Computed values

compound	system	functional	average relative displacement of anions and cations on polarization reversal [angstrom]	path-averaged Z* per anion [e]
Gd-doped polar orthorhombic HfO2 (Pca2₁) with Gd on 6.25% of cation sites and charge-compensating vacancies on 1.56% of O sites	(111) epitaxial film, biaxial strain of -1%, alloy modelled by one Hf30Gd2O63 SQS, spatially uniform switching by oxygen transit through the metal planes, via Pbcm	r²SCAN+rVV10	0.683	-2.04